Calculated properties

Calculations on pyrochlore Tm2Pt2O7(2 1 1) with band alignment in G0W0 (on r2SCAN's bands) (remark: a learned potential puts a cut that couldn't be used 0.56 J/m² lower; 4f levels left out) yield an ionisation energy by G0W0 of 6.42 eV and an electron affinity by G0W0 at the most stable face of 3.12 eV.

With r²SCAN, we obtain for La2Y5Hf6N15 in Cm, No. 8 a volume of 14 Å³/atom.

Calculations on zinc uranate(1 1 -1) in P2_1/c, No. 14 with r²SCAN yield a surface energy of 0.7 J/m2.

Calculations on Gd3Al4SiO11N in F222, No. 22 with r²SCAN yield a formation energy of -3.3 eV/atom.

With r²SCAN, we obtain for TaNiGe in Pnma, No. 62 a net magnetic moment of 0.0 μB/atom.

With r²SCAN, we obtain for CaCoSi in P4/nmm, No. 129 a largest atomic moment of 0.88 μB, a magnetisation of 0.00 T, a size of the spin polarisation at Fermi level of 0.00 % and a lead of parallel spins over the best other order of -24 meV per magnetic atom.

With r2SCAN+rVV10, we obtain for In2SbAs(0 1 0) in P2_12_12_1, No. 19 a surface energy of 0.4 J/m2.

Calculations on LiHfPtGa in F-43m with r2SCAN+rVV10 yield a shear modulus of 76 GPa and a Young's modulus of 195 GPa.

Calculations on Ca2Al6O11 in Pnnm, No. 58 with DD-r2SCANH yield a calculated band gap of 8.0 eV.

Calculations on the (2 1 0) facet of altaite (lead telluride) with r²SCAN yield a surface energy of 0.3 J/m2.

With r²SCAN, we obtain for Co2TaAl in P4/mmm, No. 123 a volume of 13 Å³/atom.

Calculations on Ca3BN3(1 1 0) in P4/mmm, No. 123 with r²SCAN yield a surface energy of 0.7 J/m2.

Calculations on Al8UW11O48 in P2, No. 3 with r²SCAN yield a calculated band gap of 2.0 eV.

With HSE, we obtain for LaTmO2Te in I4mm, No. 107 (remark: 4f levels left out) a calculated band gap of 2.1 eV.

Calculations on Sn2Ge5Si in I-4, No. 82 with HSEsol yield a calculated band gap of 0.7 eV.

Calculations on SrLa2BeN3 in P4/mmm, No. 123 with GGA-PBEsol yield a volume of 17 Å³/atom.

With r2SCAN+rVV10, we obtain for the (011) surface of orthorhombic GeS2 in Fdd2 a surface energy of 0.3 J/m2.

Calculations on Sr6MgHf(BO3)6 in R-3, No. 148 with r2SCAN+U ΔSCF, scaled to measurement yield an estimated energy of Ce³⁺'s lowest 4f-5d absorption of 4.06 eV.

Calculations on NdMgSi2 in I4_1/amd, No. 141 with r²SCAN (remark: 4f levels left out) yield a calculated band gap of 0.0 eV.

Calculations on LiPd4 in I4/m, No. 87 with r²SCAN yield a formation energy of -0.2 eV/atom.

With r²SCAN, we obtain for LaIrC2(1 1 2) in P4_1, No. 76 a surface energy of 1.2 J/m2.

With r²SCAN, we obtain for the neutral v(Ag) defect in RbAgCuTaS4 in Ama2, No. 40 (Ag-rich) a formation energy of 1.1 eV.

Calculations on PbHg10TcSe4S8 in P1, No. 1 with r2SCAN+rVV10 yield a net magnetic moment of 0.0 μB/atom.

Calculations on Ag4Zn3 in I4/mmm, No. 139 with r²SCAN yield a volume of 16 Å³/atom.